Simulation summary

orthorhombic LaCeCuO4 [Cmcm]
functional: r²SCAN
remark: doubtful: it includes the strain energy of another functional's geometry
energy of mixing from La2CuO4 and Ce2CuO4 in the I4/mmm structure: -33.87 meV/atom